Computed values

Calculations on copper magnesium oxide (CuMgO2) [Cmme] with r2SCAN shifted to the HSE06 gap yield a RI (long-wavelength limit) of 2.47, an optical permittivity ε_opt of 6.12, a RI at 589 nm of 2.71, a Δn(λ → ∞) of 0.434, a birefringence (λ = 589 nm) of 0.563 and an Abbe's number of 7.3. Calculations on barium calcium zinc antimonide (BaCaZnSb2) [Cmc21] with r2SCAN+rVV10 yield a barium electric field gradient (V_zz) of 4.38 ×10²¹ V/m², an EFG asymmetry parameter η at the Ba site of 0.81, a Ba quadrupolar coupling magnitude of 25.0 MHz, a position of the highest-frequency peak in the barium NQR spectrum of 13.8 MHz, a calcium electric field gradient (V_zz) of 1.18 ×10²¹ V/m² and an EFG asymmetry parameter η at the Ca site of 0.05.